First-principles data

## Sc4P3Se (Pm-3m)
HSEsol results
bulk modulus B0: 108 GPa

## CrSc3S6 (R-3)
DFT (PBEsol) results
bulk modulus B0: 69 GPa

## Zr3Sr2O8 (C2/m)
rigid-ion Morse (force field) results
bulk modulus B0: 99 GPa

## ZnHgSSe (Cc)
DFT (PBEsol) results
bulk modulus B0: 63 GPa